1. reaction Ru(CH2CHCHCH2)(PhEt)* → Ru(CH2CHCHCH)(PhEt)* + H* on Ru(10-15) precovered with 1.2 PhEt per nm², 1.69 nm² cell, PhEt: ethylbenzene: harmonic transition-state theory on rev-vdW-DF2 (remark: this method missed its lab check on clean surfaces' barriers; an adsorbate's ring lies on the surface, and has nearly left its metal; may be too fast, as any rise to the separated fragments isn't counted) log10 of the forward rate constant in s⁻¹ (200 °C) 9.3, log10 of the forward rate constant in s⁻¹ (300 °C) 9.9, log10 of the forward rate constant in s⁻¹ (400 °C) 10.3
2. transfer of one hydrogen atom from CH₃CH(CH₃)OH* to the surface, leaving CH₃CH(CH₂)OH*, on Mo(110) initially covered with 2.3 EtCp groups/nm², slab cell with a surface area of 1.75 nm²: harmonic transition-state theory on optB88-vdW//rev-vdW-DF2 (remark: the same calculation in rev-vdW-DF2 missed its lab check on clean surfaces' barriers; may be too fast, as any rise to the separated fragments isn't counted) log10 of the forward rate constant in s⁻¹ (200 °C) 2.0, log10 of the forward rate constant in s⁻¹ (300 °C) 3.8, log10 of the forward rate constant in s⁻¹ (400 °C) 5.0, log10 of the reaction probability per collision from the gas (300 °C, if the layer doesn't block it) -7.4
3. reaction Ir(MeCp)(chd)* → Ir(MeCp)* + chd* on Ir(211) precovered with 7.7 NH per nm², 1.82 nm² cell, chd: 1,3-cyclohexadiene: harmonic transition-state theory on optB88-vdW//rev-vdW-DF2 (remark: the same calculation in rev-vdW-DF2 missed its lab check on clean surfaces' barriers; an adsorbate's ring lies on the surface, and has nearly left its metal; the barrier may be far too high, as the path may not begin at the reactant's lowest pose; a lower path may have been missed; DFT didn't follow the whole path; may be too fast, as any rise to the separated fragments isn't counted) log10 of the forward rate constant in s⁻¹ (200 °C) -5.0, log10 of the forward rate constant in s⁻¹ (300 °C) -1.6, log10 of the forward rate constant in s⁻¹ (400 °C) 0.8